r²SCAN gives the (120) surface plane of PbMg₇PdSn₁₅O₄₀ (space group Pm, No. 6) (remark: may be polar) a surface energy per unit area of 0.9 J m-2.
r²SCAN predicts that the (100) surface plane of Zr₃WRe₅ (space group Cmcm, No. 63) has a surface energy per unit area of 3.0 J m-2.
r²SCAN predicts that the (0001) surface plane of KSnP (space group P6₃mc, No. 186) (remark: may be polar) has a surface energy per unit area of 0.5 J m-2.
LDA predicts that the (010) surface of orthorhombic MgSiN2 (space group Pna21) has a surface energy per unit area of 2.3 J m-2.